First-principles data

Within PBEsol+SOC, Nb3TiB2Sn2 (space group P3m1) (on the lattice of Nb3TiC2Sn2) is found to have an average DOS within approximately ±0.2 eV of the Fermi level of 0.471 states/eV per atom. Within hybrid DFT (HSE06), Ti4Ru3 (space group R-3) (on the lattice of Ti4Co3) is found to have a computed band-gap energy of 0.00 eV. Within HISS, MnPt2Cd (space group P4/mmm) is found to have an average DOS within approximately ±0.4 eV of the Fermi level of 0.236 states/eV per atom and a largest atomic spin magnetic moment of 4.518 μ_B. CdGa4Sb4Se (space group R3m) (-1.6% biaxial strain in the (0001) plane) was studied in hybrid DFT (HSE06), where its computed minimum direct energy gap equals 0.824 eV, its strain energy Es equals 6.128 meV/atom and its mean in-plane stress σ∥ (positive = tensile) equals -2.023 GPa. A15 Mo3Ge (space group Pm-3n) (at 6 GPa) was studied in DFT-PBEsol, where its cell volume per atom equals 14.5 Å³ per atom. CH3GeNO (space group Pnma) (at 4 GPa) was studied in r²SCAN+D3(BJ), where its cell volume per atom equals 10.1 Å³ per atom. Within hybrid DFT (HSE06), Si3CO8 (space group C2) is found to have an enthalpy of formation of -2.39 eV per atom. Within DFT (r2SCAN), CaCrO2 (space group P4/mmm) (remark: not the ground state) is found to have a computed band-gap energy of 0.00 eV. Within vdW-DF-cx, Li5Ir6Al (space group Immm) (on the lattice of Mg5Ir6Al) is found to have a computed band-gap energy of 0.00 eV. Te2O3F2 (space group P-1) (+3.6% uniaxial strain along [100], other dimensions held) was studied in rev-vdW-DF2, where its strong optical absorption onset E_onset at 10 μm⁻¹ equals 3.554 eV, its spectral reflectance at 589 nm equals 16.25 %, its n(589 nm) equals 2.350, its Im(ñ) at 589 nm equals 0.000, its n(193 nm) equals 2.074 and its Im(ñ) at 193 nm equals 1.394. Ba2NbIrO6 (space group Fm-3m) was studied in DFT-PBEsol, where its computed band-gap energy equals 1.29 eV. EuAu (space group Cmcm) was studied in PBEsol+SOC, where its magnetic moment per atom equals 3.51 μ_B/atom.